PBE0-D3(BJ)//ωB97X-D3(BJ) gives dissociative electron attachment to gas-phase WF2(OH) producing WF2⁻ and OH (remark: not checked against measurements; a ground state's spin is unsure) a thermodynamic threshold energy at 0 K of 3.45 eV. ωB97M-V//ωB97X-D3(BJ) gives the gas-phase dissociative electron attachment e⁻ + In(acac) → In⁻ + acac (acac: acetylacetonato) (remark: not checked against measurements; an atom's spin-orbit lowering may be too small) a thermodynamic threshold energy at 0 K of 3.60 eV. ωB97M-V//ωB97X-D3(BJ) predicts that the dissociative (e,2e) reaction of gas-phase MgCl(OH) leading to neutral Mg(OH) and the Cl⁺ ion (remark: not checked against measurements) has a thermodynamic threshold energy at 0 K of 17.86 eV. r²SCAN-D4//ωB97X-D3(BJ) gives the gas-phase dissociative electron attachment e⁻ + POI2 → PI2⁻ + O (remark: not checked against measurements) a thermodynamic threshold energy at 0 K of 3.16 eV. ωB97M-V//ωB97X-D3(BJ) predicts that the gas-phase ion-pair formation e⁻ + SrMe2 → SrMe⁺ + CH3⁻ + e⁻ (remark: not checked against measurements) has a thermodynamic threshold energy at 0 K of 7.11 eV. PBE0-D3(BJ)//ωB97X-D3(BJ) predicts that the gas-phase dissociative ionization e⁻ + RhCp(C2Me2) → Rh(C2Me2) + Cp⁺ + 2 e⁻ (C2Me2: 2-butyne) (remark: not checked against measurements) has a thermodynamic threshold energy at 0 K of 11.96 eV. r²SCAN-D4//ωB97X-D3(BJ) predicts that dissociative electron attachment to gas-phase Si(SiH3)Cl3 producing SiCl3⁻ and SiH3 (remark: not checked against measurements) has a thermodynamic threshold energy at 0 K of 0.34 eV. B2GP-PLYP-D3(BJ)//ωB97X-D3(BJ) gives the gas-phase dissociative ionization e⁻ + Si(NH2)(OMe)2 → Si(OMe)2 + NH2⁺ + 2 e⁻ (remark: not checked against measurements) a thermodynamic threshold energy at 0 K of 13.52 eV. CCSD(T)//ωB97X-D3(BJ) gives the gas-phase ion-pair formation e⁻ + CHFCl2 → CFCl2⁺ + H⁻ + e⁻ (remark: not checked against measurements) a thermodynamic threshold energy at 0 K of 11.63 eV. ωB97M-V//ωB97X-D3(BJ) gives dissociative electron attachment to gas-phase WCl2(NH2) producing WCl2⁻ and NH2 (remark: not checked against measurements; a ground state's spin is unsure) a thermodynamic threshold energy at 0 K of 2.14 eV. r²SCAN-D4//ωB97X-D3(BJ) gives the dissociative (e,2e) reaction of gas-phase CH3F leading to neutral CH3 and the F⁺ ion a thermodynamic threshold energy at 0 K of 22.04 eV. PBE0-D3(BJ)//ωB97X-D3(BJ) gives the gas-phase dissociative ionization e⁻ + PO(OH) → PO⁺ + OH + 2 e⁻ (remark: not checked against measurements) a thermodynamic threshold energy at 0 K of 13.25 eV. CCSD(T)//ωB97X-D3(BJ) predicts that the gas-phase dissociative ionization e⁻ + AlMe3(NCMe) → AlMe3 + MeCN⁺ + 2 e⁻ (NCMe: acetonitrile) (remark: not checked against measurements) has a thermodynamic threshold energy at 0 K of 12.87 eV. CCSD(T)//ωB97X-D3(BJ) predicts that the gas-phase dissociative ionization e⁻ + styrene → C8H7⁺ (SMILES [CH]=Cc1ccccc1) (rearranged) + H + 2 e⁻ has a thermodynamic threshold energy at 0 K of 11.16 eV. PBE0-D3(BJ)//ωB97X-D3(BJ) predicts that the gas-phase dissociative ionization e⁻ + HfCl2(OtBu) → HfCl2 + OtBu⁺ (rearranged) + 2 e⁻ (remark: not checked against measurements) has a thermodynamic threshold energy at 0 K of 11.25 eV. r²SCAN-D4//ωB97X-D3(BJ) gives gas-phase dissociative attachment (e + Te(NH2) → NH2 + Te⁻) (remark: not checked against measurements) a thermodynamic threshold energy at 0 K of 0.24 eV. r²SCAN-D4//ωB97X-D3(BJ) gives the gas-phase ion-pair formation e⁻ + dmp → (CH3)2NCH2CH2⁺ (rearranged) + CH2⁻ + e⁻ (parent molecule: 3-dimethylaminopropyl radical) (remark: not checked against measurements) a thermodynamic threshold energy at 0 K of 8.23 eV. CCSD(T)//ωB97X-D3(BJ) predicts that dissociative electron attachment to gas-phase GeH3 yielding H⁻ and GeH2 (remark: not checked against measurements) has a thermodynamic threshold energy at 0 K of 1.72 eV. B2GP-PLYP-D3(BJ)//ωB97X-D3(BJ) predicts that CF3⁻ formation from Se(CF3)2 by gas-phase DEA with loss of neutral Se(CF3) (remark: not checked against measurements) has a thermodynamic threshold energy at 0 K of 0.93 eV. ωB97M-V//ωB97X-D3(BJ) gives the gas-phase ion-pair formation e⁻ + TiMeCl → TiMe⁺ + Cl⁻ + e⁻ (remark: not checked against measurements) a thermodynamic threshold energy at 0 K of 7.65 eV. ωB97M-V//ωB97X-D3(BJ) gives the gas-phase dissociative ionization e⁻ + Ni(CO)2(py) → Ni(CO)2⁺ + pyridine + 2 e⁻ (py: pyridine) (remark: not checked against measurements; far from the other functionals; the double hybrid and the other functionals disagree) a thermodynamic threshold energy at 0 K of 8.22 eV. B2GP-PLYP-D3(BJ)//ωB97X-D3(BJ) predicts that the gas-phase dissociative electron attachment e⁻ + SiMe3I → SiMe2I⁻ + CH3 (remark: not checked against measurements) has a thermodynamic threshold energy at 0 K of 2.05 eV. r²SCAN-D4//ωB97X-D3(BJ) predicts that the electron-impact fragmentation of SiF3(NH2) gas into the cation SiF2(NH2)⁺ and the atomic anion F⁻ (remark: not checked against measurements) has a thermodynamic threshold energy at 0 K of 11.23 eV. r²SCAN-D4//ωB97X-D3(BJ) predicts that the gas-phase dissociative electron attachment e⁻ + OMCTS → C7H21O4Si4⁻ (SMILES C[Si]1O[Si](C)(C)O[Si](C)(C)O[Si](C)(C)O1) + CH3 (parent molecule: octamethylcyclotetrasiloxane) (remark: not checked against measurements) has a thermodynamic threshold energy at 0 K of 2.56 eV. r²SCAN-D4//ωB97X-D3(BJ) gives the ionizing electron–BH(PH3) collision in the gas phase that yields the BH cation, a neutral PH3 fragment and 2 free electrons (remark: not checked against measurements) a thermodynamic threshold energy at 0 K of 10.97 eV. r²SCAN-D4//ωB97X-D3(BJ) gives the gas-phase dissociative ionization e⁻ + Li(OAc) → Li⁺ + OAc + 2 e⁻ (remark: not checked against measurements) a thermodynamic threshold energy at 0 K of 10.16 eV. PBE0-D3(BJ)//ωB97X-D3(BJ) predicts that the gas-phase dissociative electron attachment e⁻ + SnF4(SMe2) → SnF4⁻ + Me2S (remark: not checked against measurements) has a thermodynamic threshold energy at 0 K of -1.46 eV. r²SCAN-D4//ωB97X-D3(BJ) predicts that the electron-impact fragmentation of CrOF2 gas into the cation CrOF⁺ and the atomic anion F⁻ (remark: not checked against measurements) has a thermodynamic threshold energy at 0 K of 11.21 eV. CCSD(T)//ωB97X-D3(BJ) gives the gas-phase dissociative electron attachment e⁻ + LaCl3 → LaCl2 + Cl⁻ (remark: not checked against measurements) a thermodynamic threshold energy at 0 K of 1.75 eV. r²SCAN-D4//ωB97X-D3(BJ) gives dissociative ionization of gas-phase GeH2(OH)2 by electron impact to give GeH(OH)2⁺ + H + 2e⁻ (remark: not checked against measurements) a thermodynamic threshold energy at 0 K of 10.91 eV. B2GP-PLYP-D3(BJ)//ωB97X-D3(BJ) predicts that the gas-phase dissociative ionization e⁻ + Ga(MeCp) → Ga + MeCp⁺ + 2 e⁻ (remark: not checked against measurements; a ground state's spin is unsure) has a thermodynamic threshold energy at 0 K of 11.52 eV. PBE0-D3(BJ)//ωB97X-D3(BJ) predicts that the gas-phase dissociative electron attachment e⁻ + TiCl3(NH3) → TiCl2(NH3)⁻ + Cl (remark: not checked against measurements; a ground state's spin is unsure) has a thermodynamic threshold energy at 0 K of 3.95 eV.